DFT results

Task: estimate the r2SCAN+U shifted to the HSE06 gap result for KAgNi2F6 (P4/mmm).
Answer: absorption threshold for vertical transitions at α = 1 μm⁻¹ 5.40 eV, computed E_onset − E_g 0.63 eV, absorption threshold for vertical transitions at α = 10 μm⁻¹ 6.85 eV, α_dir(589 nm) 0.00 per μm and ideal solar cell efficiency for a 0.5 μm thick absorber with direct absorption only 0.0 %

Task: estimate the r2SCAN+rVV10 shifted to the HSE06 gap result for LaYO2I2 (P4mm).
Answer: absorption threshold for vertical transitions at α = 1 μm⁻¹ 4.78 eV, computed E_onset − E_g 0.37 eV, absorption threshold for vertical transitions at α = 10 μm⁻¹ 5.33 eV, α_dir(589 nm) 0.00 per μm and ideal solar cell efficiency for a 0.5 μm thick absorber with direct absorption only 0.0 %

Task: estimate the r2SCAN+rVV10 shifted to the HSE06 gap result for ZnWO4 (C2/c).
Answer: absorption threshold for vertical transitions at α = 1 μm⁻¹ 5.01 eV, computed E_onset − E_g 0.30 eV, absorption threshold for vertical transitions at α = 10 μm⁻¹ 5.14 eV, α_dir(589 nm) 0.00 per μm and ideal solar cell efficiency for a 0.5 μm thick absorber with direct absorption only 0.0 %

Task: estimate the r2SCAN shifted to the HSE06 gap result for ordered Na0.5Li0.5LuF4 (Cmcm).
Answer: absorption threshold for vertical transitions at α = 1 μm⁻¹ 9.82 eV, computed E_onset − E_g 0.28 eV, absorption threshold for vertical transitions at α = 10 μm⁻¹ 10.80 eV, α_dir(589 nm) 0.00 per μm and ideal solar cell efficiency for a 0.5 μm thick absorber with direct absorption only 0.0 %

Task: estimate the r2SCAN shifted to the HSE06 gap result for CaY2O4 (Pnma).
Answer: absorption threshold for vertical transitions at α = 1 μm⁻¹ 5.89 eV, computed E_onset − E_g 0.58 eV, absorption threshold for vertical transitions at α = 10 μm⁻¹ 6.27 eV, α_dir(589 nm) 0.00 per μm and ideal solar cell efficiency for a 0.5 μm thick absorber with direct absorption only 0.0 %

Q: What does r2SCAN+rVV10 shifted to the HSE06 gap give for Sr(SH)2 (P-3m1)?
A: The absorption threshold for vertical transitions at α = 1 μm⁻¹ is 4.84 eV, the computed E_onset − E_g is 0.28 eV, the absorption threshold for vertical transitions at α = 10 μm⁻¹ is 5.06 eV, the α_dir(589 nm) is 0.00 per μm and the ideal solar cell efficiency for a 0.5 μm thick absorber with direct absorption only is 0.0 %.

Q: What does r2SCAN+rVV10 shifted to the HSE06 gap give for C13H13AgN4O4S (P-1)?
A: The absorption threshold for vertical transitions at α = 1 μm⁻¹ is 3.91 eV, the computed E_onset − E_g is 0.05 eV, the absorption threshold for vertical transitions at α = 10 μm⁻¹ is 4.15 eV, the α_dir(589 nm) is 0.00 per μm and the ideal solar cell efficiency for a 0.5 μm thick absorber with direct absorption only is 0.1 %.

Q: What does r2SCAN+rVV10 shifted to the HSE06 gap give for Rb3Pr2TbS6 (C2/m) (remark: 4f levels left out)?
A: The absorption threshold for vertical transitions at α = 1 μm⁻¹ is 3.60 eV, the computed E_onset − E_g is 0.47 eV, the absorption threshold for vertical transitions at α = 10 μm⁻¹ is 3.71 eV, the α_dir(589 nm) is 0.00 per μm and the ideal solar cell efficiency for a 0.5 μm thick absorber with direct absorption only is 0.8 %.